Calculated properties

## Mg2FeO2(BO3) ludwigite
HSE results
calculated minimum direct band gap: 3.41 eV
density ρ: 3.79 g/cm3
energy above the convex hull of competing phases: 4 meV/atom
expt.: density = 3.6 g/cm³ (ludwigite)

## calcium zirconium oxide Ca6ZrO8 (Fm-3m)
HSE results
calculated minimum direct band gap: 5.76 eV

## cesium thallium silver fluoride Cs2TlAgF6 (Fm-3m)
HSE results
calculated minimum direct band gap: 2.28 eV

## barite-type CsClO4
HSE results
calculated minimum direct band gap: 7.77 eV

## Tl4SiS4 (Cc)
HSE results
calculated minimum direct band gap: 2.83 eV

## BaSeO4 (Pnma)
HSE results
calculated minimum direct band gap: 6.20 eV

## silver rhodium sulfide AgRhS2 (R3m)
HSE results
calculated minimum direct band gap: 1.81 eV
calculated band gap in the presence of spin-orbit coupling: 1.59 eV

## Ag4(SO4)Te (P2_13)
HSE results
calculated minimum direct band gap: 1.89 eV

## NaGe2N3 (Cmc2_1)
HSE results
calculated minimum direct band gap: 4.13 eV

## Ba2OTe (P4/nmm)
HSE results
calculated minimum direct band gap: 2.61 eV
expt.: optical gap = 3.0 eV (approximate value)

## SrLaZnRuO6 (Pc)
HSE results
calculated minimum direct band gap: 2.71 eV

## barium hafnium oxide Ba4Hf3O10 (I4/mmm)
HSE results
calculated minimum direct band gap: 5.31 eV